formula	symmetry	method	remark	top optical phonon [cm-1]
CuSnY	P63mc	PET-OMAD-S (machine-learned potential)	without LO-TO splitting	191
ordered Mg0.4Cd0.2Zn0.4Te	I-4m2	r²SCAN	without LO-TO splitting	296